We ran r²SCAN on Dy2MgSi2 in P4/mbm and found that its formation energy from the elements is -0.79 eV per atom. When a (100)-oriented CaFe2O4-type NaRu2O4 surface is calculated with r²SCAN, the work function is 3.35 eV.